{"compound": "BiLaO₄", "space_group": "C2/c", "system": "temperature: 300", "method": "Boltzmann equation in PET-MAD, on a structure that the potential relaxed and DFT didn't", "relative weight of the Wigner coherence term in κ_lat at 300 K (BTE with an ML interatomic potential) [%]": 9, "Γ_4ph/Γ_total of heat-carrying modes (300 K, BTE, ML potential) [%]": 7, "phonon MFP at 50% of cumulative κ_L at 300 K from the Boltzmann transport equation with an MLIP [nm]": 23.0}
{"compound": "C₂LuMo", "space_group": "Pnma", "method": "r2SCAN meta-GGA", "ΔH_f [eV atom⁻¹]": -0.40}
{"compound": "Ba₃FeN₃", "space_group": "P6₃/m", "method": "r2SCAN meta-GGA", "ΔH_f [eV atom⁻¹]": -0.74}
{"compound": "NaSc₄Se₅", "space_group": "I4/m", "method": "r2SCAN+rVV10", "lowest of the three principal plasma energies [eV]": 3.20, "solar absorption efficiency of a flat surface [%]": 55, "−ε_1/ε_2 at 633 nm": 0.00, "reflectivity at 633 nm [%]": 16, "daylight transmittance at a film thickness of 200 nm [%]": 15, "polarization contrast in reflectance at 633 nm [points]": 7}
{"compound": "GaPtSc", "space_group": "Pnma", "method": "r2SCAN+rVV10", "V/N [Å^3/atom]": 17.1}
{"compound": "BiOBr2", "space_group": "C2/m", "method": "derived from perturbation theory for the dielectric response (r2SCAN)", "Δn (in-plane)": 0.060}
{"compound": "K3NaO", "space_group": "P63/mmc", "method": "r2SCAN+rVV10", "ΔH_f [eV atom⁻¹]": -0.68}
{"compound": "BeF₆Si", "space_group": "Imm2", "method": "HSE06 hybrid DFT", "calculated VBM–CBM gap [eV]": 9.60}
{"compound": "CaCuZn₄", "space_group": "P6̄m2", "method": "r2SCAN, from the optical spectrum", "intraband plasma energy ħω_p [eV]": 6.39}
{"compound": "KPd₂Te₃", "space_group": "R3̄m", "method": "r2SCAN+rVV10", "net spin moment [μB/atom]": 0.00}
{"compound": "BaNRh", "space_group": "P4/mmm", "method": "PBE+D3, from the Fermi surface", "mean plasma frequency [eV]": 4.98}
{"compound": "CuTe₆Zr₃", "space_group": "P2₁/m", "method": "r2SCAN meta-GGA", "√⟨v_F²⟩ [10⁵ m/s]": 3.06}
{"compound": "Lu₄MgNi", "space_group": "F4̄3m", "method": "r2SCAN meta-GGA", "net spin moment [μB/atom]": 0.00}
{"compound": "cubic perovskite strontium lithium hydride", "method": "G0W0 with the Bethe-Salpeter equation (from r2SCAN)", "lowest G₀W₀-BSE excitation energy at Q = 0 [eV]": 4.93, "calculated electron–hole binding energy counted in the optical gap E_opt [eV]": 0.21}
{"compound": "Sc2O3", "space_group": "R-3c", "method": "r2SCAN meta-GGA", "ε_∞ (r2SCAN)": 4.39, "observed": "Sc2O3 (Ia-3): electronic permittivity = 3.96 (square of refractive index)"}
{"compound": "GeOsTa", "space_group": "F4̄3m", "method": "r2SCAN meta-GGA", "calculated VBM–CBM gap [eV]": 0.00}
{"compound": "LaBe2Ga2", "space_group": "I4/mmm", "method": "DFT (PBEsol)", "ΔH_f [eV atom⁻¹]": -0.37}
{"compound": "Ga₃Re₂Sc₃", "space_group": "P6₃/mcm", "method": "DFT (PBE)", "ΔH_f [eV atom⁻¹]": -0.41}
{"compound": "FeRbSe₂", "space_group": "C2/c", "method": "r2SCAN+rVV10", "DOS effective mass of electrons m_de [m₀]": 4.58, "minimum directional electron effective mass [m₀]": 2.16, "heaviest principal electron mass [m₀]": 11.54, "vertical energy gap from the conduction band edge to the next band up [eV]": 0.13, "valence-band DOS effective mass [m₀]": 1.74, "m_h* along the lightest direction [m₀]": 0.63}
{"compound": "GeKP", "space_group": "R3m", "method": "r2SCAN+rVV10", "ΔH_f [eV atom⁻¹]": -0.38}
{"compound": "CaCdZnP2", "space_group": "P21/m", "method": "r2SCAN meta-GGA", "effective hole mass m_h* along the direction of largest mass [m₀]": 0.72, "separation ΔE between the top valence band and the next lower band at the hole band edge [eV]": 0.04, "minimum energy separation to the next conduction band for states near the CBM [eV]": 0.49, "minimum energy spacing between the highest and second-highest valence bands near the band edge [eV]": 0.00, "larger of the average electron and hole effective masses [m₀]": 0.41}
{"compound": "In₂Sr", "space_group": "Imma", "method": "r2SCAN meta-GGA", "net spin moment [μB/atom]": 0.00}
{"compound": "Li₆S₁₁Zr₄", "space_group": "C2/m", "method": "r2SCAN meta-GGA", "static dielectric constant ε_0": 44.7}
{"compound": "aluminum arsenate (AlAsO₄)", "space_group": "P3₁21", "system": "gap: G0W0", "method": "the Bethe-Salpeter equation (on r2SCAN's bands, from G0W0's gap)", "calculated lowest dipole-allowed excitonic transition energy (using the G_0W_0 gap) [eV]": 7.19}
{"compound": "Ag₂BaP₄", "space_group": "Fddd", "method": "r2SCAN+rVV10", "calculated lowest direct bandgap [eV]": 0.79}
{"compound": "GaInPdTe₃", "space_group": "P3m1", "method": "anisotropic Eliashberg theory in r2SCAN", "Tc within anisotropic Migdal-Eliashberg theory at the r2SCAN level [K]": 4.8}
{"compound": "As₂Ru₃Sc₃Si", "space_group": "P6̄2m", "method": "phonons alone in r2SCAN, at 300 K", "r2SCAN electron mean free path at 300 K [nm]": 9.5}
{"compound": "copper aluminate (CuAl₂O₄)", "space_group": "P1̄", "method": "r2SCAN meta-GGA", "calculated VBM–CBM gap [eV]": 1.56}
{"compound": "La2SnS4", "space_group": "I-42d", "method": "r2SCAN meta-GGA", "V/N [Å^3/atom]": 24.1}
{"compound": "ThSe2", "space_group": "Amm2", "method": "r2SCAN meta-GGA", "remark": "without LO-TO splitting", "highest phonon wavenumber at q = 0 (without LO–TO splitting) [cm⁻¹]": 221}
{"compound": "Cl₄KSb", "space_group": "P2/c", "method": "r2SCAN+rVV10", "density ρ [g/cm3]": 2.87, "decomposition energy ΔE_d (compound minus competing phases) [meV/atom]": 22, "crystal binding energy relative to isolated atoms [eV atom⁻¹]": 3.00}
{"compound": "TaNb2InC2", "space_group": "R3m", "method": "r2SCAN meta-GGA", "lowest E_f (antisite pair) [eV]": 0.22}